Compound, Space group, System, Theory, Lowest zone-center optical phonon frequency (negative if imaginary) [cm⁻¹]
CsSrH2F, P4/mmm, at 1 GPa, BEEF-vdW, 63.07